Simulation summary

| formula | space group | case | method | remark | γ_surf [J/m2] |
|---|---|---|---|---|---|
| Sc4Rh2CoPd(10-10) surface | R-3m | 3.9 Å thin film | hybrid DFT (HSE06) | doubtful: it includes the strain energy of another functional's geometry | 1.76 |
| Ti4TaAl5(110) surface | P4/mmm | 5.9 Å thin film | hybrid DFT (HSE06) | doubtful: it includes the strain energy of another functional's geometry | 1.97 |
| Nb2CSb | R-3m | (11-20) surface, 8.2 Å film | MS-PBEl | doubtful: it includes the strain energy of another functional's geometry | 1.97 |
| β-NaFeO2-type LiInS2(100) surface | - | 10.3 Å thin film | r2SCAN+D3(BJ)-ATM | - | 0.67 |
| NiPtBi2(11-20) surface | P-3m1 | 4.3 Å thin film | DFT (r2SCAN) | - | 0.49 |
| Sr2SnSb2(100) surface | P4/mbm | 16.4 Å thin film | DFT (LDA) | doubtful: it includes the strain energy of another functional's geometry | 0.58 |
| MgNb2Ir3(110) surface | P4/mmm | 8.2 Å thin film | DFT (PBEsol) | - | 2.57 |
| Ca2CdAsBi(100) surface | Cmc21 | 6.7 Å thin film | hybrid DFT (HSE06) | - | 0.72 |
| La5FeAg2(010) surface | Pbam | 12.2 Å thin film | DFT (LDA) | doubtful: it includes the strain energy of another functional's geometry | 0.85 |
| CoPd2(001) surface | I4/mmm | 22.2 Å thin film | SOGGA | doubtful: it includes the strain energy of another functional's geometry | 1.92 |
| BaGa3Al(100) surface | I4mm | 11.4 Å thin film | DFT (PBEsol) | - | 0.82 |
| BaFeP(100) surface | P4/nmm | 9.5 Å thin film | DFT (r2SCAN) | - | 1.03 |
| Co8N(111) surface | Fm-3m | 4.1 Å thin film | PBEsol+SOC | - | 2.55 |
| Mn2AuC(11-20) surface | R-3m | 8.6 Å thin film | DFT (r2SCAN) | doubtful | 1.84 |
| RuNi2Cu(11-20) surface | P-6m2 | 7.7 Å thin film | DFT (PBEsol) | - | 2.69 |
| BSi2As | I-42d | (110) surface, 9.0 Å film | vdW-DF3-opt2 | doubtful: it includes the strain energy of another functional's geometry | 1.73 |
| MgCd2S3 | Cmc21 | (010) surface, 10.6 Å film | WC | doubtful: it includes the strain energy of another functional's geometry | 0.49 |
| YMn4Si2(100) surface | Cmmm | 9.6 Å thin film | HISS | doubtful: it includes the strain energy of another functional's geometry | 2.48 |
| Fe5Co6Ga | Immm | (001) surface, 11.9 Å film | DFT (PBEsol) | - | 2.81 |
| Ca3Zn(010) surface | Pnma | 14.9 Å thin film | DFT (PBEsol) | - | 0.57 |
| FeSi2 | P4/mmm | (001) surface, 10.2 Å film | DFT (LDA) | doubtful: it includes the strain energy of another functional's geometry | 2.42 |
| Ta8Zn | I4/mmm | (100) surface, 9.6 Å film | r2SCAN+SOC | doubtful: it includes the strain energy of another functional's geometry | 2.98 |
| B20 NiSi(001) surface | - | 4.5 Å thin film | optPBE-vdW | - | 0.99 |
| CaLaPTe(11-20) surface | R3m | 19.5 Å thin film | mBEEF | doubtful: it includes the strain energy of another functional's geometry | 0.86 |